DFT results

monoclinic MgZnBr4(113) surface in No. 10 | r2SCAN meta-GGA | γ_surf: 0.12 J/m2
trigonal ScAl3Se6(21-31) surface in No. 163 | r2SCAN meta-GGA | γ_surf: 0.34 J/m2
TiRuAs in P-62m, (11-21) surface | r2SCAN+rVV10 | γ_surf: 1.61 J/m2
rhombohedral magnesium nitride (Mg3N2) in No. 167, (11-20) face | r2SCAN meta-GGA | γ_surf: 1.69 J/m2
tetragonal diphosphorus pentoxide (P2O5) in No. 92, (100) face | r2SCAN meta-GGA | γ_surf: 0.37 J/m2
C40 tantalum disilicide(10-10) surface in No. 180 | r2SCAN+rVV10 | γ_surf: 2.67 J/m2
hexagonal Zr3NiRuRhIn3(10-10) surface in No. 174, spin polarisation off | r2SCAN meta-GGA | γ_surf: 1.58 J/m2
murdochite-type Mg6MnO8(100) surface | r2SCAN meta-GGA | γ_surf: 1.14 J/m2
rhombohedral Sr3LaTiNb3O12(10-11) surface in No. 166 | r2SCAN meta-GGA | γ_surf: 1.37 J/m2
orthorhombic AgSn2P3(100) surface in No. 36 | r2SCAN+rVV10 | γ_surf: 0.80 J/m2
cubic Ag3Sn2Ge3P6(110) surface in No. 217 | r2SCAN+rVV10 (remark: may be polar) | γ_surf: 1.00 J/m2
tetragonal Cs2KSbF6(114) surface in No. 87 | r2SCAN+rVV10 | γ_surf: 0.21 J/m2
tetragonal CuAu2TaTe4(001) surface in No. 112 | r2SCAN meta-GGA | γ_surf: 0.32 J/m2
rhombohedral K2AuGa(0001) surface in No. 160 | r2SCAN+rVV10 | γ_surf: 0.13 J/m2
orthorhombic CoFe2N3(031) surface in No. 44 | r2SCAN meta-GGA | γ_surf: 1.31 J/m2
rhombohedral Ta3SiO6(10-14) surface in No. 166 | r2SCAN meta-GGA | γ_surf: 1.44 J/m2